- Sm-Cd compound SmCd3 (P63/mmc, hexagonal): r2SCAN ΔEf -0.35 eV/atom
- CdScZrF9 (P3m1): r2SCAN ΔEf -3.69 eV/atom